Er2S3 (space group No. 62) by AMSET (on r2SCAN's bands) → electron drift mobility in the PV cell 59.9 cm²/Vs, hole drift mobility in the PV cell 26.7 cm²/Vs
Bi2CdO5 (space group No. 61), light: 638, lifetime: 1, gap: HSE06, bands: semilocal, shift: -0.17 by AMSET (on r2SCAN's bands) (remark: with an input set by hand) → electron drift mobility in the PV cell 53.4 cm²/Vs, hole drift mobility in the PV cell 2.1 cm²/Vs
Ag2CdGeTe4 (space group I-4) by AMSET (on r2SCAN's bands) → electron drift mobility in the PV cell 5695.7 cm²/Vs, hole drift mobility in the PV cell 119.4 cm²/Vs
Sc3InS6 (space group R3) by AMSET (on r2SCAN's bands) → electron drift mobility in the PV cell 25.0 cm²/Vs, hole drift mobility in the PV cell 33.8 cm²/Vs